First-principles data

ZrOHCl in Pmm2, +0.8% biaxial strain in the (001) plane / DFT-PBE (remark: doubtful) / shortest center-to-vertex distance in the O coordination polyhedron 0.990 Å / longest O–neighbour distance in the first coordination sphere 0.990 Å
orthorhombic NbTiO4 in Pmn2_1, No. 31 / PET-MAD-S 1.6 (machine-learned potential) / average volume per atom 11.1 Å3/atom
rhombohedral NiO in R-3m, No. 166 / DFT-PBEsol / magnetic moment 0.00 Bohr magnetons per atom
Ta3W2N5 in Amm2, on the lattice of Ta3Nb2N5 / DFT-r2SCAN / average distance from each atom to its closest neighbor 2.225 Å / avg. NN distance at the W site (6 neighbors) 2.221 Å
cubic FeCoPd2 in Fm-3m, No. 225 / MACE-MPA-0 (machine-learned potential) / elastic constant C11 117.5 GPa / elastic constant C12 185.4 GPa / elastic constant C44 104.2 GPa
Si3C2Ge in P63mc / DFT (LDA) (remark: doubtful: it includes the strain energy of another functional's geometry) / E_form 0.14 eV per atom
tetragonal In2Al5As7 in I-4m2, No. 119, (110)-plane biaxial strain: +3%, cell clamped out of plane / DFT-PBEsol / calculated band gap E_g 0.59 eV
orthorhombic Cr2GeO4F2 in Pnma, No. 62, lattice fixed to that of V2GeO4F2 / DFT-r2SCAN (remark: doubtful) / hole effective mass m_h* harmonically averaged over directions 5.934 m₀
GaAlAs2 in P3m1, at 0.5 GPa / DFT-PBE / calculated band gap E_g 0.81 eV
orthorhombic Ti3MoSi3Ge in Pmm2, No. 25, +1.6% (100) biaxial strain / DFT-PBEsol / calculated band gap E_g 0.00 eV
cubic Sn in Pm-3m, No. 221 / DFT-PBEsol / Fermi-surface average of v_F 13.35 10⁵ m/s
h-BN, -2.4% [11-20] uniaxial strain / rev-vdW-DF2 (remark: doubtful) / hole effective mass m_h* harmonically averaged over directions 0.945 m₀
rhombohedral Li2IrReO6 in R3, No. 146, +2% (0001) biaxial strain / DFT-PBEsol / lattice parameter a 5.164 Å / cell parameter along the c axis 13.01 Å / density 8.095 g/cm3 / average distance from each atom to its closest neighbor 1.929 Å / shortest center-to-vertex distance in the Li coordination polyhedron 1.959 Å / longest Li–neighbour distance in the first coordination sphere 1.970 Å
Na3Ag2Cl5 in C2/m, +0.75% uniaxial strain along [001] / DFT-PBE / longest Ag–neighbour distance in the first coordination sphere 2.818 Å / mean ε_trans -0.261 %
tetragonal ThGeSe in I4/mmm, No. 139, +2.4% [100] uniaxial strain / WC / calculated band gap E_g 0.00 eV
monoclinic TaNb3P4 in C2, No. 5, -1% [100] uniaxial strain / DFT-PBEsol / longest P–neighbour distance in the first coordination sphere 2.527 Å / mean ε_trans 0.272 %